According to HISS, interstitial H in amorphous In-Ga-Zn oxide (In:Ga:Zn = 10:1:1) (177-atom sample no. 6) (remark: a learned potential made the glass; the activation energy is too high, to judge by measurements) has a long-range migration barrier from the lowest-energy site, charge state +1 of 1.51 eV.

At the HISS level, a-InGaZnO4:H_i (S8 (168-atom structural model)) (remark: a learned potential made the glass; the activation energy is too high, to judge by measurements; corrected for the glass's own relaxation) shows a long-range migration barrier from the lowest-energy site, charge state +1 of 1.38 eV.

According to r²SCAN, interstitial hydrogen in amorphous indium tungsten zinc oxide (In:W:Zn = 3:1:2) (S4 (155-atom structural model)) (remark: a learned potential made the glass; the activation energy is too high, to judge by measurements on In-Ga-Zn oxides) has a long-range migration barrier from the lowest-energy site, charge state +1 of 1.57 eV.

At the HSE06 level, hydrogen interstitial (H_i) in amorphous Sn-Zn oxide with Sn:Zn = 1:2 (S1 (154-atom structural model)) (remark: a learned potential made the glass; the activation energy is too high, to judge by measurements on In-Ga-Zn oxides) shows a long-range migration barrier from the lowest-energy site, charge state +1 of 1.29 eV.

According to DD-PBE0, interstitial H in amorphous In2O3 (in cells of 150 atoms) (S3 (150-atom structural model)) (remark: a learned potential made the glass; the activation energy is too high, to judge by measurements on In-Ga-Zn oxides) has a long-range migration barrier from the lowest-energy site, charge state +1 of 1.26 eV.

At the HSE06 (relaxed in HSE06) level, interstitial hydrogen in amorphous indium tin zinc oxide (In:Sn:Zn = 4:1:1) (S5 (150-atom structural model)) (remark: a learned potential made the glass; the activation energy is too high, to judge by measurements on In-Ga-Zn oxides) shows a long-range migration barrier from the lowest-energy site, charge state +1 of 1.41 eV.

At the r²SCAN level, interstitial hydrogen in amorphous indium aluminum zinc oxide (In:Al:Zn = 3:1:2) (S5 (154-atom structural model)) (remark: a learned potential made the glass; the activation energy is too high, to judge by measurements on In-Ga-Zn oxides) shows a long-range migration barrier from the lowest-energy site, charge state +1 of 1.28 eV.

According to DD-PBE0, interstitial hydrogen in amorphous indium gallium zinc oxide (In:Ga:Zn = 1:3:2) (S3 (168-atom structural model)) (remark: a learned potential made the glass; the activation energy is too high, to judge by measurements) has a long-range migration barrier from the lowest-energy site, charge state +1 of 1.62 eV.